First-principles data

According to r2SCAN+D3(BJ), monoclinic XeC$_{2}$O$_{4}$F$_{2}$ (C2/m, #12) (1 GPa) (remark: doubtful) has a harmonic mean of the directional hole effective masses of 5.216 m_0.
According to r2SCAN, cubic TiHfYKO$_{6}$ (F$\bar{4}$3m, #216) (remark: doubtful) has a harmonic mean of the directional hole effective masses of 1.229 m_0.
At the PBEsol level, orthorhombic SnSrO$_{3}$ (Imma, #74) (uniaxial [010] strain of +3.6%, laterally clamped) (remark: doubtful) shows a harmonic mean of the directional hole effective masses of 1.698 m_0.
At the r2SCAN level, MgSe (R3m) shows a harmonic mean of the directional hole effective masses of 0.611 m_0.
At the r2SCAN level, C7H10O5 (P1) (remark: doubtful) shows a harmonic mean of the directional hole effective masses of 6.993 m_0.
At the r2SCAN level, As3N5 (C2/c) shows a harmonic mean of the directional hole effective masses of 1.027 m_0.
According to PBEsol, cubic AlOsNbMg (F$\bar{4}$3m, #216) (remark: doubtful: the gap is so narrow that the bands may be inverted) has a harmonic mean of the directional hole effective masses of 0.508 m_0.
According to r2SCAN, ε-Bi$_{2}$O$_{3}$ (Pccn, #56) (-3.6% biaxial strain parallel to (001), zero out-of-plane strain) has a harmonic mean of the directional hole effective masses of 0.719 m_0, a strain energy per atom of 17.64 meV/atom and a mean biaxial stress (tension positive) of -4.313 GPa.
At the PBEsol level, tetragonal Ag$_{2}$PbBaTe$_{2}$F$_{2}$ (P4mm, #99) shows a harmonic mean of the directional hole effective masses of 1.021 m_0.
At the r2SCAN level, rhombohedral BiInKCs (R3m, #160) (1.5 GPa) shows a harmonic mean of the directional hole effective masses of 0.651 m_0.
According to PBEsol, hexagonal LiICl$_{2}$ (P6$_{3}$/mmc, #194) has a harmonic mean of the directional hole effective masses of 0.874 m_0 and a median optical transition energy of 5.661 eV.
At the r2SCAN level, monoclinic SnTa$_{2}$O$_{6}$ (C2/m, #12) ((001) in-plane biaxial strain of -2.4%) shows a harmonic mean of the directional hole effective masses of 1.577 m_0, a strain energy per atom of 12.41 meV/atom and a mean biaxial stress (tension positive) of -5.485 GPa.
According to rev-vdW-DF2, monoclinic AsO (C2/c, #15) (3 GPa) has a harmonic mean of the directional hole effective masses of 0.558 m_0.
According to r2SCAN, spinel Ga$_{2}$ZnO$_{4}$ has a harmonic mean of the directional hole effective masses of 1.601 m_0.
According to r2SCAN, monoclinic MnCdTe$_{2}$ (Cm, #8) ((001) in-plane biaxial strain of -1%) has a harmonic mean of the directional hole effective masses of 0.348 m_0, a maximum local spin moment of 4.371 μ_B, a strain energy per atom of 1.470 meV/atom and a mean biaxial stress (tension positive) of -0.735 GPa.
According to r2SCAN+rVV10, rhombohedral Al$_{2}$MgS$_{4}$ (R$\bar{3}$m, #166) has a harmonic mean of the directional hole effective masses of 0.956 m_0.
According to PBEsol, ZnAl4Sb4Te (R3m) has a harmonic mean of the directional hole effective masses of 0.198 m_0.
According to rVV10, KTl2TaSe4 (I-42m) has a harmonic mean of the directional hole effective masses of 0.510 m_0.
According to PBEsol, monoclinic AgP$_{3}$O$_{8}$ (C2/m, #12) (remark: doubtful) has a harmonic mean of the directional hole effective masses of 5.154 m_0.
At the r2SCAN level, monoclinic AlMg$_{2}$NaSeS$_{3}$ (Cm, #8) ((010) in-plane biaxial strain of -2%) (remark: doubtful) shows a harmonic mean of the directional hole effective masses of 1.731 m_0.
At the PBEsol level, rhombohedral In$_{2}$KCsF$_{6}$ (R3, #146) ((10$\bar{1}$0) in-plane biaxial strain of +0.8%) (remark: doubtful) shows a harmonic mean of the directional hole effective masses of 1.613 m_0.
According to BLYP+U, monoclinic TaRbCl$_{6}$ (C2/m, #12) has a harmonic mean of the directional hole effective masses of 1.794 m_0.
According to AM05, monoclinic AlGaInScAs$_{4}$ (Pm, #6) (0.5 GPa) has a harmonic mean of the directional hole effective masses of 0.147 m_0.
According to PBEsol, Sc3InN4 (C2/c) (+3% biaxial strain in the (001) plane, other dimensions held) has a harmonic mean of the directional hole effective masses of 0.494 m_0, a strain energy per atom of 30.03 meV/atom and a mean biaxial stress (tension positive) of 13.32 GPa.
According to mBJ, rhombohedral B$_{2}$Al$_{3}$P$_{5}$ (R3m, #160) has a harmonic mean of the directional hole effective masses of 0.411 m_0.
According to r2SCAN+D3(BJ)-ATM, monoclinic C$_{3}$H$_{9}$BrSn (P2$_{1}$/m, #11) (remark: doubtful) has a harmonic mean of the directional hole effective masses of 2.867 m_0.
At the r2SCAN level, orthorhombic SnCd$_{2}$GeP$_{4}$ (Aem2, #39) (remark: doubtful) shows a harmonic mean of the directional hole effective masses of 0.464 m_0.
According to PBEsol, orthorhombic Bi$_{4}$Mg$_{2}$CaSrCs$_{4}$ (Ama2, #40) (remark: doubtful) has a harmonic mean of the directional hole effective masses of 0.682 m_0.
According to rVV10, monoclinic C$_{5}$H$_{8}$NO$_{3}$PS (P2$_{1}$/c, #14) (remark: doubtful) has a harmonic mean of the directional hole effective masses of 5.072 m_0.
At the PBEsol level, orthorhombic PdNiNa$_{2}$Cs$_{2}$Se$_{4}$ (Pmm2, #25) shows a harmonic mean of the directional hole effective masses of 1.605 m_0.
According to r2SCAN, monoclinic TiZrThO$_{6}$ (Cm, #8) (uniaxial [100] strain of +1.6%, laterally clamped) (remark: doubtful) has a harmonic mean of the directional hole effective masses of 1.576 m_0.
At the PBEsol level, monoclinic HgAgKS$_{2}$ (C2/m, #12) ((010) in-plane biaxial strain of +3%) (remark: doubtful) shows a harmonic mean of the directional hole effective masses of 0.217 m_0.